Computed values

Crystal  Space group  System  Functional  Result
tetragonal Dy$_{5}$Ni$_{2}$Sb  I4/mcm, no. 140  -  DFT-r2SCAN  rms displacement at 298 K (Dy, c) 0.104 Å; rms displacement at 298 K (Dy, perpendicular to c) 0.124 Å; rms displacement at 298 K (Ni, c) 0.107 Å; rms displacement at 298 K (Ni, perpendicular to c) 0.120 Å; rms displacement at 298 K (Sb, c) 0.088 Å; rms displacement at 298 K (Sb, perpendicular to c) 0.100 Å
monoclinic O$_{11}$Te$_{4}$Y$_{2}$  C2/c, no. 15  -  DFT-HSE06  electronic permittivity 4.18; refractive index 2.04; birefringence 0.272; reflectance below the gap 0.118; electronic polarisability 30.4 Å³ per formula unit
Zn2SnSe4  I-4  at 600 K  r²SCAN+rVV10  lattice thermal conductivity 2.9 W/(m K); isotopically pure lattice thermal conductivity 3.0 W/(m K); lattice thermal conductivity in 100 nm grains 2.0 W/(m K); lattice thermal diffusivity 1.8 mm²/s; isochoric heat capacity 1.63 MJ/(m³ K); heat capacity weighted anharmonic linewidth percent of frequency 2.5
trigonal barium antimonate  P$\bar{3}$1m, no. 162  negative charge carriers (e⁻)  r²SCAN + SOC  Seebeck coefficient at 300 K (doping 1e+18 per cm³) -390 μV/K; Seebeck coefficient at 300 K (doping 1e+19 per cm³) -201 μV/K; Seebeck coefficient at 300 K (doping 1e+20 per cm³) -63 μV/K